We ran PBEsol ΔSCF on r2SCAN+rVV10 geometries on a surface Ni atom (bonded to 9 Ni, and to N of the adsorbate; 0.1 Å above the adsorbate-free surface's top heavy atom; one of 4 alike) beside the adsorbed product of the step N2H4 → NH2* + NH2* (N2H4 dissociates at its N-N bond) on adsorbate-free Ni (111) facet (coverage 1.20 per nm²) (remark: its calibration, in a metal, may not carry over; the product may have lower forms; about the mean of a spin-split line) and found that its core-level Ni 2p3/2 binding energy (from the Fermi level, calibrated to one measured line) is 852.19 eV.
When a single Mo adatom on a 1-ML pseudomorphic Ru overlayer on Pt(111) is calculated with transition-state theory on RPBE with PBEsol's prefactor (remark: not checked against measurements; the added element's arrangement is assumed), the rate per path of hopping in the easiest direction (25 °C) is 2.3e+06 s⁻¹, the rate per path of hopping in the easiest direction (100 °C) is 3.7e+07 s⁻¹, the rate per path of hopping in the easiest direction (250 °C) is 9e+08 s⁻¹ and the rate per path of hopping in the easiest direction (400 °C) is 5.3e+09 s⁻¹.
We ran r2SCAN on r2SCAN+rVV10 geometries on a C atom (bonded to 2 H, C and Si) of intact adsorbed (3-aminopropyl)triethoxysilane on a-Al2O3 (7.2 OH/nm²) (coverage 0.45 per nm²) (remark: one small patch, and a learned potential made the glass; the surface is metastable, as it has a lower form) and found that its Bader charge of C (ground state) is -0.73 e, its Bader charge of C (with the core hole, counting its charge) is -1.39 e and its adsorbate's gain of Bader electrons with the core hole (which overstates the charge transfer) is 0.08.
We ran harmonic transition-state theory on r2SCAN+rVV10//rev-vdW-DF2 on the conversion of adsorbed CHCCH(O)CHCCH and adsorbed oxygen into adsorbed CHCCHCH(O)CC and adsorbed OH on Rh(100) (remark: the same calculation in rev-vdW-DF2 missed its lab check on barriers) and found that its log10 of the forward rate constant in s⁻¹ (200 °C, per site at unit coverages) is -3.3, its log10 of the forward rate constant in s⁻¹ (300 °C, per site at unit coverages) is -0.6, its log10 of the forward rate constant in s⁻¹ (400 °C, per site at unit coverages) is 1.4 and its log10 of the backward rate constant in s⁻¹ (300 °C, per site at unit coverages) is 0.9.